First-principles data

wurtzite GaN (P63mc), Mn on Ga's site next to interstitial F, charge +1, spin 1, about Cs symmetry, nucleus: Ga with 4 N at 1.93 to 2.01 Å, 3.24 Å from the atom with the most spin, mean of 2 alike
functional: PBEsol on HSE06 geometries
remark: may be spin-contaminated; the isotropic part lacks core polarization
⁶⁹Ga isotropic hyperfine coupling: 26.3 MHz
axial hyperfine coupling constant b of ⁶⁹Ga (with A∥ = a + 2b): 2.47 MHz

monoclinic gallium sesquioxide, substitutional Hf on the Ga site complexed with a missing Ga atom, charge -1, spin 1/2, on the Ga site with 4 O at a mean 1.84 Å and the Ga site with 4 O at a mean 1.84 Å, about Cs symmetry, nucleus: Ga with 6 O at 1.93 to 2.11 Å, 1.99 Å from the atom with the most spin, mean of 2 alike
functional: PBEsol on HSE06 geometries
remark: this charge is never the stable one; the isotropic part lacks core polarization
⁶⁹Ga isotropic hyperfine coupling: -90.3 MHz
axial hyperfine coupling constant b of ⁶⁹Ga (with A∥ = a + 2b): -0.49 MHz